Simulation summary

KBBF (KBe2BO3F2) (R32, no. 155), neutral point defect V_B, 36-atom cell, μi = μi(pure element)
functional: MACE-MPA-0+D3(BJ) (machine-learned potential)
formation energy: 10.8 eV